Simulation summary

We ran DFT (r2SCAN) on trigonal CaZrRuO6(10-12) surface (P-31c, No. 163) (terminated by O over O and O) and found that its outer atoms move out from slab middle (O) is -0.23 Å.
We ran r²SCAN+rVV10 on monoclinic Ba2Al2S5(110) surface (C2/c, No. 15) (terminated by S over Ba) and found that its outer atoms move out from slab middle (S) is -0.20 Å.
When rhombohedral Sr2CaAg2Al7(0001) surface (R-3m, No. 166) (terminated by half a plane of Al over Sr) is calculated with DFT (r2SCAN), the outer atoms move out from slab middle (Al) is -0.32 Å.
We ran DFT (r2SCAN) on tetragonal Zr8Si(110) surface (I4/mmm, No. 139) (terminated by 2 Zr over Zr) and found that its outer atoms move out from slab middle (Zr) is -0.12 Å.
We ran DFT (r2SCAN) on apatite-type Sr5(PO4)3F(10-11) surface (terminated by half a plane of O over Sr, half a plane of O and O) and found that its outer atoms move out from slab middle (O) is -0.06 Å.
We ran DFT (r2SCAN) on tetragonal La2Cu2In(110) surface (P4/mbm, No. 127) (terminated by half a plane of In over La) and found that its outer atoms move out from slab middle (In) is -0.33 Å.
We ran DFT (r2SCAN) on perovskite LaPdO3(100) surface (terminated by 2 O over La) and found that its outer atoms move out from slab middle (O) is -0.27 Å.
We ran DFT (r2SCAN) on orthorhombic SmPdAl(101) surface (Pnma, No. 62) (terminated by Sm over Pd) and found that its outer atoms move out from slab middle (Sm) is -0.12 Å.
When hexagonal LaInO3(10-10) surface (P6_3/mmc, No. 194) (terminated by InO2 over La2O2) is calculated with DFT (r2SCAN), the outer atoms move out from slab middle (In) is -0.33 Å and the outer atoms move out from slab middle (O) is -0.04 Å.
When the (1-13) surface of FeCrF5 (P-1) (ending in F over FeCrF3) is calculated with r²SCAN+U, the outer atoms move out from slab middle (F) is 0.15 Å.
We ran r²SCAN+U on rhombohedral La2CoMnO6(10-14) surface (R-3, No. 148) (terminated by O over O and La2CoMnO2) and found that its outer atoms move out from slab middle (O) is -0.25 Å.
When tetragonal MnAl2Te4(103) surface (I-42m, No. 121) (terminated by Te over Al) is calculated with r²SCAN+rVV10, the outer atoms move out from slab middle (Te) is 0.13 Å.
We ran DFT (r2SCAN) on monoclinic ZnH2Se2O8(011) surface (P2_1/c, No. 14) (terminated by O (out of H2O) over O, Se, 2 H (out of H2O) and 2 O) and found that its outer atoms move out from slab middle (O) is -0.51 Å.
When hexagonal Mn3Fe2Si3(0001) surface (P6_3/mcm, No. 193) (terminated by half a plane of Fe over Mn3Si3) is calculated with DFT (r2SCAN), the outer atoms move out from slab middle (Fe) is -0.15 Å.
We ran DFT (r2SCAN) on a (011)-oriented surface of orthorhombic Na2TmWO4(PO4) (Ibca, No. 73) (terminated by Na over Tm) and found that its outer atoms move out from slab middle (Na) is -0.33 Å.
When β-CdP2(101) surface (P4_32_12, No. 96) (terminated by CdP over P) is calculated with DFT (r2SCAN), the outer atoms move out from slab middle (Cd) is -0.68 Å and the outer atoms move out from slab middle (P) is 0.00 Å.
When trigonal MgInAlF6(2-1-14) surface (P312, No. 149) (terminated by MgInAlF6 over MgInAlF6) is calculated with DFT (r2SCAN), the outer atoms move out from slab middle (Al) is -0.47 Å, the outer atoms move out from slab middle (Mg) is -0.54 Å and the outer atoms move out from slab middle (In) is -0.32 Å.
We ran DFT (r2SCAN) on orthorhombic Mn5Co3(110) surface (Cmmm, No. 65) (terminated by half a plane of Mn over Co) and found that its outer atoms move out from slab middle (Mn) is -0.09 Å.
We ran DFT (r2SCAN) on orthorhombic VAs(110) surface (Cmcm, No. 63) (terminated by As over 2 V) and found that its outer atoms move out from slab middle (As) is -0.01 Å.
When the (100) surface of FeSi-type OsSi (P213) (ending in Os over Si) is calculated with DFT (r2SCAN), the outer atoms move out from slab middle (Os) is -0.34 Å.
We ran DFT (r2SCAN) on rhombohedral Cu3O2(0001) surface (R-3m, No. 166) (terminated by O over 3 Cu) and found that its outer atoms move out from slab middle (O) is -0.02 Å.
When the (100) surface of GaMo4Se8 (F-43m) (ending in 4 Se over 2 Mo) is calculated with DFT (r2SCAN), the outer atoms move out from slab middle (Se) is 0.02 Å.
When monoclinic HfS2(001) surface (P2_1/m, No. 11) (terminated by S over Hf) is calculated with DFT (r2SCAN), the outer atoms move out from slab middle (S) is 0.16 Å.
When the (100) surface of PaN (Fm-3m) (ending in PaN over PaN) is calculated with DFT (r2SCAN), the outer atoms move out from slab middle (Pa) is -0.08 Å and the outer atoms move out from slab middle (N) is 0.02 Å.